crystal & system & theory & remark & log10 of the uptake rate on H-terminated Si(110) over that on SiO2 at 150 °C & log10 of the uptake rate on H-terminated Si(110) over that on SiO2 at 250 °C & log10 of the uptake rate on H-terminated Si(110) over that on SiO2 at 350 °C \\
\hline
Si(110) bearing one H per top Si atom, paired against amorphous SiO2 with an OH coverage of 4.1 nm⁻² & initial uptake of Mo(CO)6 with no inhibitor, gas-phase precursor at a pressure of 10 Pa & transition-state theory on ωB97M-V//r2SCAN+rVV10 (no better than guessing on published processes) & r2SCAN+rVV10 missed its lab check on sticking probabilities; first steps on ideal surfaces, not a film's selectivity; one patch of a glass that a learned potential made; the slab has a lower form; this approach missed its lab check on selectivity & -8.4 & -6.6 & -5.3 \\